Formula; Symmetry; Method; Remark; ΔEf [eV atom⁻¹]
rhombohedral PtAl3; R-3m, #166; RPA@PBEsol; doubtful: it includes the strain energy of another functional's geometry; -0.42
Ti5MoC3N3; P3m1; optB88-vdW; doubtful: it includes the strain energy of another functional's geometry; -1.33
tetragonal LiNaSO4; I-4, #82; RPA@r2SCAN; -; -2.02
cubic La2Au; Fm-3m, #225; hybrid DFT (HSE06); -; -0.40
rhombohedral CdGe2As2; R-3m, #166; hybrid DFT (HSE06); doubtful: it includes the strain energy of another functional's geometry; 0.04
CsBiS2; R3m; DFT (r2SCAN); -; -0.89
monoclinic Sn3Ge3Se2Te4; Cm, #8; optPBE-vdW; -; -0.25
tetragonal Ta5Pt2; I4/mmm, #139; hybrid DFT (HSE06); -; -0.46
orthorhombic Ba2CaS3; Immm, #71; PET-OMAD-S (machine-learned potential); -; -2.09
La2AgAuIn2Ga4; C2; SevenNet-0 (machine-learned potential); -; -0.52
Ba3Y; Cmmm; hybrid DFT (HSE06); -; 0.20
rhombohedral Ca4N2HI; R-3m, #166; DFT (LDA); doubtful: it includes the strain energy of another functional's geometry; -1.29